HSE06 hybrid DFT gives Na₄Y₂ScInS₈ (C2/m, monoclinic) ((100)-plane biaxial strain: +2%) an absorption edge at α = 10 μm⁻¹ of 3.495 eV, a R(589 nm) of 17.60 %, a refractive index at a wavelength of 589 nm of 2.445, an extinction coefficient at 589 nm of 0.003, a refractive index at a wavelength of 193 nm of 2.623 and an extinction coefficient at 193 nm of 1.307.
HSE06 hybrid DFT gives SrMgSb (I4/mmm, tetragonal) (constrained to the CaMgSb lattice) a calculated band-gap energy of 0.00 eV.
GGA-PBEsol gives MgZnS2 (Pmc21) a m_e* of 0.21 m₀.
MACE-MPA-0 (machine-learned potential) predicts that ordered Au₃In₀.₅Al₀.₅ (P4/mmm, tetragonal) (constrained to the Pt₆InAl lattice) has a lowest optical phonon frequency at Γ (imaginary shown as negative) of 63.38 cm^-1.
PBEsol+D3(BJ) gives famatinite-type Cu₃AsSe₄ a density of states N(E) averaged over approximately E_F ± 0.2 eV of 0.305 states/eV per atom.
rVV10 gives V5ReFe4 (P4/mmm) a net spin moment of 0.32 Bohr magnetons per atom.
PET-OMat-S (machine-learned potential) predicts that Ta₄RuCo₄Ni (P4/mmm, tetragonal) has a ΔE_f of -0.15 eV per atom.
HSE06 hybrid DFT gives MgScAlTe4 (I-4) (-0.5% uniaxial strain along [110]) a m_e* of 0.50 m₀.
r²SCAN+D3(BJ)-ATM predicts that CH3N3O2Se (P-1) has a calculated lowest direct band-gap energy E_dir of 3.948 eV.
GGA-PBEsol predicts that CrAu₂Ni (I4̄m2, tetragonal) has a ΔE_f of 0.09 eV per atom.
OFR2 gives A15 Ti₃Ir (uniaxial [001] strain of -1%) a density of states N(E) averaged over approximately E_F ± 0.2 eV of 1.335 states/eV per atom.
PET-MAD-S 1.6 (machine-learned potential) gives NbNiGe (Pnma) (-1% biaxial strain in the (001) plane) a cell volume per atom of 14.0 Å^3/atom.